{"formula": "Ir4 Re1 Ru1", "sg": "P2/m", "xc": "PBEsol", "V/N [Å³/atom]": 14.0}